We ran DFT-r2SCAN on TiAlV<sub>2</sub>C<sub>4</sub> (010) (C2/m, No. 12) (t<sub>film</sub> = 5.9 Å) and found that its electronic density of states near the Fermi level (within about 0.2 eV) is 0.384 states/eV per atom.
We ran DFT-PBEsol on ZrCuGa (11-20) (P-6m2, No. 187) (t<sub>film</sub> = 10.4 Å) and found that its E<sub>vac</sub> − E<sub>F</sub> is 4.4 eV.
When a two-dimensional crystal of Sb<sub>2</sub>S<sub>3</sub> (P2<sub>1</sub>/c, No. 14) (1 layer thick) is calculated with rVV10 (remark: doubtful: it relaxed to a cell whose proportions differ from the given one's by over 8%), the cleavage energy is 0.4 J/m^2.
We ran r2SCAN+SOC on neutral H at an interstitial site in HfRh<sub>2</sub>Zn (Fm-3m, No. 225) (supercell of 32 atoms) and found that its electronic density of states near the Fermi level (within about 0.4 eV) is 0.315 states/eV per atom.
When the neutral Se self-interstitial in CuMnSeTe (Cm, No. 8) (supercell of 32 atoms) is calculated with DFT-HSE06, the electronic density of states near the Fermi level (within about 0.4 eV) is 0.294 states/eV per atom, the spin polarization ratio near the Fermi energy is 2.28 %, the net spin magnetization integrated over the cell is 0.178 μB and the maximum local spin moment is 4.403 μB.
We ran rVV10 on a sheet of Sn3S5Se (P31m) (2 layers) and found that its cleavage energy is 0.4 J/m^2.
When the (010) surface of Cs2SrZn2Se4 (C2/m) (8.4 Å film) is calculated with WC, the VBM depth below vacuum is 4.1 eV.
We ran DFT (LDA) on Mg<sub>5</sub>Zn<sub>4</sub>Al<sub>4</sub> (101) (I4/m, No. 87) (t<sub>film</sub> = 3.8 Å) (remark: doubtful) and found that its electronic density of states near the Fermi level (within about 0.2 eV) is 0.521 states/eV per atom.
When a neutral vacancy on the Al sublattice (next to 12 Al) in TiAl<sub>7</sub> (Fm-3m, No. 225) (in the aluminum-rich limit, using a cell of 32 atoms) is calculated with DFT-HSE06 (remark: doubtful: it includes the strain energy of another functional's geometry), the E<sub>form</sub> is -0.1 eV.
When a sheet of NbMoSe4 (C2/m) (3 layers) is calculated with r2SCAN+D3(BJ), the mean nearest-neighbour distance is 2.545 Å, the vertical distance between the top and bottom atoms is 16.21 Å and the avg. interlayer spacing is 6.419 Å.
We ran AM05 on MgSe (Cm, No. 8) and found that its calculated band-gap energy is 2.8 eV. Experiment gives MgSe (zinc blende, F-43m) a band gap of 4.05 eV (300 K).
We ran DFT-PBEsol on O-site F (FO) (site 2 of 3) in CsTaP2O8 (C2/m) (1 out of 24) and found that its substitution energy E<sub>sub</sub> is 0.9 eV.
We ran HSE12 on a two-dimensional crystal of ScSiSe<sub>3</sub> (R-3, No. 148) (number of layers: 4) and found that its calculated minimum vertical band gap is 2.474 eV and its hole effective mass m<sub>h</sub>* harmonically averaged over directions is 3.234 mₑ.
We ran DFT-PBEsol on NaGeBiTe3 (P3m1) and found that its elastic stiffness coefficient c<sub>13</sub> is 22.71 GPa, its elastic stiffness coefficient c<sub>33</sub> is 48.25 GPa, its elastic stiffness coefficient c<sub>44</sub> is 22.48 GPa, its Poisson's ratio (Voigt–Reuss–Hill average) is 0.253, its longitudinal wave velocity of the polycrystalline aggregate is 3.139 km/s and its aggregate shear-wave velocity V<sub>S</sub> is 1.806 km/s.
When InCu<sub>3</sub>Au<sub>4</sub>Sn<sub>4</sub> (C2/m, No. 12) is calculated with PET-OMat-S (machine-learned potential), the arithmetic mean of the Voigt and Reuss shear moduli is 15.10 GPa, the VRH Young's modulus is 42.48 GPa, the Poisson's ratio (Voigt–Reuss–Hill average) is 0.407, the longitudinal wave velocity of the polycrystalline aggregate is 2.973 km/s, the aggregate shear-wave velocity V<sub>S</sub> is 1.179 km/s and the Debye temperature (elastic) is 146.6 K.
We ran vdW-DF2 on YRu<sub>4</sub>P<sub>2</sub> (P4<sub>2</sub>/mnm, No. 136) (remark: doubtful: it includes the strain energy of another functional's geometry) and found that its ΔH<sub>f</sub> is -0.5 eV/atom.